Simulation summary

| formula | space group | case | functional | remark | result |
|---|---|---|---|---|---|
| hexagonal La2O3 | - | defect pair of a hydrogen interstitial and an yttrium atom occupying a lanthanum lattice site (H_i–Y_La), charge -1, atom: Y with 7 O at 2.20 to 2.85 Å, part of the defect | HSE06 ΔSCF on r²SCAN geometries | such values missed their lab check, which had only other elements | Y 3d core-level binding energy shift relative to substitutional Y on the La site in charge state 0 -0.22 eV |
| AlN | - | defect pair of an yttrium atom occupying an aluminum lattice site and a gallium atom occupying an aluminum lattice site (Y_Al–Ga_Al), charge 0, atom: Y with 5 N at 2.16 to 2.92 Å, part of the defect | HSE06 ΔSCF on r²SCAN geometries | such values missed their lab check, which had only other elements | Y 3d core-level binding energy shift relative to substitutional Y on the Al site in charge state 0 -0.04 eV |
| cubic Y2O3 | Ia-3, no. 206 | defect pair of the oxygen vacancy and a germanium atom occupying an yttrium lattice site (V_O–Ge_Y), charge +3, on the Y site with 6 O at 2.25 to 2.33 Å, atom: Y with 5 O at 2.12 to 2.43 Å, 2.5 Å from the defect | r²SCAN ΔSCF | such values missed their lab check, which had only other elements | ΔE_B(Y 3d) relative to the same site in the perfect lattice 1.16 eV; Y 3d core-level shift with respect to the site-averaged pristine bulk value 1.24 eV; initial-state Y 3d binding-energy shift with respect to the corresponding site in the pristine crystal 1.22 eV; final-state contribution to the Y 3d core-level shift relative to the same site in the perfect crystal -0.06 eV |